- baddeleyite-type HfO₂, complex formed by carbon substituting for oxygen and lanthanum substituting for hafnium, charge +2, spin 1/2, on the O site with 3 Hf at a mean 2.08 Å, about C1 symmetry, nucleus: O with 4 Hf at 2.10 to 2.23 Å, 2.65 Å from the atom with the most spin: r²SCAN on HSE06 geometries (remark: in a test radical the isotropic part was over 25% off the all-electron value) isotropic ¹⁷O hyperfine constant A_iso -12.3 MHz, anisotropic ¹⁷O hyperfine coupling constant b (A∥ = a + 2b) -3.11 MHz